{"formula": "WCl6* + SiCl3* → WCl5* + SiCl4* step on the (112) surface of tetragonal WSi2 with Si termination", "xc": "rev-vdW-DF2", "remark": "a lower path, on which other bonds change too, may exist; a much lower path may exist; DFT didn't follow the whole path; further bonds break past the saddle", "breaking W-Cl bond distance at the TS [Å]": 2.41, "Cl–Si distance in the transition state, forming bond [Å]": 2.81, "magnitude of the imaginary vibrational wavenumber at the saddle point, slab kept rigid [1/cm]": 160, "q_Bader(ads) at the TS [e]": -1.60, "ΔE_ZPE‡ for the forward reaction [eV]": -0.02}